First-principles data

| formula | space group | functional | remark | polycrystalline transverse sound velocity [km s⁻¹] | θD from elastic constants [K] |
|---|---|---|---|---|---|
| triclinic Al₄GaInP₆ | P1, #1 | HSE06 | - | 3.968 | 474.5 |
| monoclinic Pd₃AgPt₈Ge₄ | Cm, #8 | PET-OMAD-S (machine-learned potential) | - | 1.704 | 232.1 |
| Zn3CdSSeTe2 | Amm2 | Stillinger-Weber (force field) | - | 2.360 | 264.8 |
| monoclinic Ga₂V₆CN | C2/m, #12 | SevenNet-l3i5 (machine-learned potential) | - | 3.207 | 466.6 |
| monoclinic Pt₂NiIrSc₂ | C2/m, #12 | PBEsol | - | 2.637 | 349.5 |
| monoclinic Au₃Ni₅Co₂Fe₂ | Cm, #8 | MACE-MPA-0 (machine-learned potential) | - | 2.361 | 335.2 |
| Na2Li4W3O12 | P-1 | MACE-MPA-0 (machine-learned potential) | - | 1.707 | 226.7 |
| orthorhombic PtPdNb₂Ge₂ | Pmc2₁, #26 | r²SCAN | - | 2.444 | 325.2 |
| trigonal AlGeP | P3m1, #156 | PBEsol | - | 3.710 | 441.9 |
| ScFe6Ge4 | R-3m | PBEsol | not the ground state | 3.100 | 442.4 |
| Ta6V2Pd | Immm | PET-OMat-S (machine-learned potential) | - | 1.823 | 238.8 |
| monoclinic Sn₂SeSO₁₀ | C2, #5 | MACE-MPA-0 (machine-learned potential) | - | 2.657 | 360.7 |
| LaLuW3O12 | Cc | PET-OMAD-S (machine-learned potential) | - | 1.832 | 249.8 |
| triclinic Ga₂Cd₃ZnN₂O₄ | P1, #1 | SevenNet-l3i5 (machine-learned potential) | - | 2.517 | 347.9 |
| tetragonal Cu₂CaSr₃Sb₂ | P4̄m2, #115 | SevenNet-l3i5+D3(BJ) (machine-learned potential) | - | 1.622 | 179.2 |
| Mg4MnCd3S4Te4 | Cm | SevenNet-0 (machine-learned potential) | - | 1.774 | 193.8 |